Computed values

Compound, Symmetry, System, Method, Result
Hg2PbTe4Zn, "Aem2, No. 39", -, HSE06@PBE, computed energy gap 0.91 eV
MoNi, "P4/mmm, No. 123", ε_biax = +0.8% in the (001) plane, WC, electronic DOS in a window of about ±0.2 eV centered on the Fermi energy 1.065 states/eV per atom; average Fermi velocity 3.864 10⁵ m/s
BiLaMgSb, "P4/nmm, No. 129", -, DFT (PBE), lattice parameter a 4.567 Å; lattice parameter c 11.23 Å; density ρ 7.003 g/cc; mean distance to the closest neighbouring atom 3.147 Å
alpha-Sn, Fd-3m, at 2 GPa, DFT (PBEsol), electronic density of states at the Fermi level N(E_F) 0.044 states/eV per atom